HSE06 hybrid DFT predicts that Zn₂SnRb₂Te₄ in C2/m, no. 12 has a calculated smallest direct gap of 1.423 eV and a hole mass (harmonic mean over directions) of 0.679 m_e.